Calculated properties

Compound  Symmetry  Method  Result
LiGdOSe  P4/nmm  r2SCAN  calculated energy gap 3.17 eV
Nb3AsSe3  P63/m  r2SCAN  occupation n_4d per Nb atom 4.3; DOS-weighted average of E − E<sub>F</sub> over occupied Nb 4d states -2.76 eV; occupation n_4s per As atom 1.5; DOS-weighted average of E − E<sub>F</sub> over occupied As 4s states -11.72 eV; occupation n_4p per As atom 3.6; DOS-weighted average of E − E<sub>F</sub> over occupied As 4p states -3.75 eV
La3Ni8Zn  R3m  r2SCAN  Zn-site V<sub>zz</sub> -2.09 ×10²¹ V/m²; Zn-site field-gradient asymmetry parameter 0.00; unsigned quadrupole coupling constant (QCC) of Zn 6.15 MHz; highest Zn NQR frequency 1.85 MHz
Ba1 Be1 N3 U1  P2<sub>1</sub>/m  HSE06  calculated energy gap 2.33 eV
TaCrAl  Amm2  r2SCAN  single-crystal elastic constant C11 360 GPa; single-crystal elastic constant C12 81.7 GPa; single-crystal elastic constant C13 91.8 GPa; single-crystal elastic constant C22 322 GPa; single-crystal elastic constant C23 97.7 GPa; single-crystal elastic constant C33 327 GPa
BiIn2SnTe4  P2/m  r2SCAN+rVV10  occupation n_6s per Bi atom 2.0; DOS-weighted average of E − E<sub>F</sub> over occupied Bi 6s states -11.22 eV; occupation n_6p per Bi atom 2.7; DOS-weighted average of E − E<sub>F</sub> over occupied Bi 6p states -3.66 eV; occupation n_5s per In atom 1.6; DOS-weighted average of E − E<sub>F</sub> over occupied In 5s states -4.28 eV
In9 Ni4 Sc11  Cmmm  r2SCAN  DOS at the Fermi level 0.47 per eV per atom
C5H6N2  P212121  r2SCAN+rVV10  bulk modulus B<sub>0</sub> 13 GPa